DFT results

When Cu2S (chalcocite, P21/c) is measured, the band gap is 1.2 eV (direct). At the r2SCAN+rVV10 level, Cu2S (Pn-3m) shows a calculated Eg of 1.58 eV.
According to HSE06, monoclinic CsAg3Hg2SnAs4Te2Se10 (C2) has a calculated Eg of 1.54 eV.